Simulation summary

Compound; Symmetry; System; Method; Result
HOSY; P2_1/m, No. 11; -; HSE06 hybrid DFT; volume 15.5 Å³/atom
Ga2NiPtSr; P4/nmm, No. 129; neutral Ni antisite on the Ga site (Ni_Ga) (4-fold site), 30-atom cell; HSE06 hybrid DFT; N(E) within ~0.4 eV of E_F 0.408 states/eV per atom
AuPd4 (001); Immm, No. 71; 6.9 Å film; r2SCAN meta-GGA; "average nearest-neighbor distance ⟨d_NN⟩ 2.706 Å; film thickness measured between the outermost atomic centers 5.459 Å; min. internuclear distance 2.700 Å"
Cd2SeTe; Pmc21; (010) surface, 7.7 Å film; vdW-DF3-opt1; ionization energy 5.46 eV